{"compound": "Li2TaNbO6", "space_group": "C2/m", "system": "-1.2% uniaxial strain along [100]", "method": "HSE06@PBE", "theoretical min. direct gap [eV]": 5.801}
{"compound": "rock-salt PbTe", "space_group": "Fm-3m", "system": "+1% biaxial strain in the (001) plane", "lab value": "unstrained PbTe (rocksalt, Fm-3m): smallest direct gap 0.32 eV (300 K)", "method": "GW (G0W0 from PBEsol)", "theoretical min. direct gap [eV]": 1.083}
{"compound": "ordered In0.25Ga0.75Se", "space_group": "P3m1", "method": "GW (G0W0 from PBEsol)", "theoretical min. direct gap [eV]": 1.247}
{"compound": "RbTlBi2O4", "space_group": "C2", "method": "HSE06@PBE", "theoretical min. direct gap [eV]": 3.237}